Calculated properties

With HSE06 (relaxed in HSE06), we obtain for O_i in a-In-Zn-O (In:Zn = 1:1) (at a site where it rests at charge 0 as a peroxide ion, with O bonded to Zn at 1.98 Å, Zn at 2.10 Å, In at 2.62 Å, and O bonded to Zn at 2.03 Å, In at 2.11 Å, Fermi level at the conduction band minimum, against ½O2) (remark: a learned potential made the glass; not checked against measurements, and a related check on crystals missed; one site in one model) an E^f (q = -1) of 0.80 eV and an E^f (q = -2) of -0.10 eV.
Calculations on [Cu(C$_{3}$H$_{4}$N$_{2}$)$_{2}$(H$_{2}$O)$_{3}$]2+ (solvent: water) (square pyramidal, doublet, ligand bound by 2 ring N, protonated at ring N ×2; ligand, in any protonation state: imidazole) with ωB97M-V/SMD//B3LYP-D4 with 12 explicit outer waters yield a sum of IAO charges on the outer-shell water molecules of 0.38 e.
With RPBE//rev-vdW-DF2, we obtain for NH* dissociation to H* and N* on the Mo(321) surface (remark: not checked against measurements) a surface reaction energy ΔE, each adsorbate in its own cell of -0.29 eV.
Calculations on AlH(CH$_{3}$)$_{2}$Cl* dissociation to AlH(CH$_{3}$)Cl* + CH$_{3}$* on Al$_{3}$Ti(110)-Al with harmonic transition-state theory on r2SCAN+rVV10//rev-vdW-DF2 (remark: the same calculation in rev-vdW-DF2 missed its lab check on barriers; the saddle is mainly another motion than the bond's breaking) yield a base-10 logarithm of the forward reaction rate constant in s⁻¹ at 200 °C of 9.3, a base-10 logarithm of the forward reaction rate constant in s⁻¹ at 300 °C of 9.8, a base-10 logarithm of the forward reaction rate constant in s⁻¹ at 400 °C of 10.2 and a 300 °C reverse rate constant per site at unit coverages, log10(k/s⁻¹) of 8.7.
Calculations on interstitial Ti in wurtzite GaN (P63mc) (charge +3, spin 1/2, about Cs symmetry, nucleus: Ga with 4 N at 1.83 to 2.21 Å, 1 Ti at 2.46 Å and 3 Ga at 2.63 to 2.72 Å, 2.46 Å from the atom with the most spin) with DFT-HSE06 (remark: the isotropic part lacks core polarization) yield a smallest-magnitude principal value of the ⁶⁹Ga hyperfine tensor of -12.4 MHz, an intermediate-magnitude principal value of the ⁶⁹Ga hyperfine tensor of -46.8 MHz and a principal value of A(⁶⁹Ga) with the greatest magnitude of -49.3 MHz.
With HSE06 on r2SCAN geometries, we obtain for SiGe:P (F-43m, [P] = 1.5×10²¹ cm⁻³, 6.25% of the Ge sublattice) (ordered alloy, periodic array of neutral dopants, at the undoped r2SCAN lattice, no spin-orbit coupling) (remark: this method missed its lab check) a calculated change in E$_{g}$ on adding as many electrons to the undoped host in jellium of -0.057 eV.
With RPBE on r2SCAN geometries, we obtain for glide on (110) with slip vector 1/2[1-10] in cubic PtAl$_{2}$ (platinum dialuminide) (Fm-3m) (between atomic planes 2.09 Å apart) (remark: not checked against measurements) an unstable stacking energy, atoms relaxed only perpendicular to the fault plane of 1238 mJ/m².
Calculations on bis(cyclopentadienyl)cobalt adsorbed on a full inhibitor layer of butanethiol (bound by BuSH → C4H9S* + ½ H2; 6.1 per nm²) on bare Cu(111) (1.48 nm² cell, gas at 10 Pa) with transition-state theory on r2SCAN+rVV10 (remark: not checked against measurements; with estimated vibrations) yield a log10 of the fractional coverage of physisorbed or chemisorbed intact molecules in equilibrium with the gas at 250 °C, not counting reactions of -10.2.
With rev-vdW-DF2//r2SCAN+rVV10, we obtain for the reaction Hf(MeCp)2Me(OMe) → Hf(MeCp)2(OMe)* + Me* (Hf(MeCp)2Me(OMe) = methoxo(methyl)bis(methylcyclopentadienyl)hafnium) on bare W(110) slab (1.13 nm² cell) (remark: r2SCAN+rVV10 missed its lab check on barriers; a lower path may exist; crowded by its periodic images; the saddle may be that of another motion) a transition-state level, with the zero of energy at the separated reactants of -2.54 eV.
Calculations on C$_{2}$H$_{4}$ on clean InP(110) (coverage 0.68 per nm², intact) with HSE06-D3//r2SCAN+rVV10 (remark: the same calculation in r2SCAN+rVV10 missed its lab check) yield a binding energy to the surface (negative if bound) of -0.67 eV.
With optB88-vdW//rev-vdW-DF2, we obtain for CH adlayer on Si-terminated MnP-type RhSi(011) (b < a < c) (1.58 nm² cell) (remark: not checked against measurements; the surface itself rearranges) an adlayer formation energy per adsorbate at 2.5/nm², with gaseous CH$_{4}$ and H$_{2}$ as reference states of 1.92 eV, an adlayer formation energy per adsorbate at 5.1/nm², with gaseous CH$_{4}$ and H$_{2}$ as reference states of 1.86 eV, an adlayer formation energy per adsorbate at 7.6/nm², with gaseous CH$_{4}$ and H$_{2}$ as reference states of 1.83 eV, an adlayer formation energy per adsorbate at 10.1/nm², with gaseous CH$_{4}$ and H$_{2}$ as reference states of 1.93 eV, an adlayer formation energy per adsorbate at 10.7/nm², with gaseous CH$_{4}$ and H$_{2}$ as reference states of 1.95 eV and an adlayer formation energy per adsorbate at 11.4/nm², with gaseous CH$_{4}$ and H$_{2}$ as reference states of 2.00 eV.
Calculations on the gas-phase ion-pair formation e⁻ + PPhCl2 → PPhCl⁺ + Cl⁻ + e⁻ with PBE0-D3(BJ)//ωB97X-D3(BJ) (remark: not checked against measurements) yield a reaction threshold energy from thermochemistry at 0 K of 7.23 eV.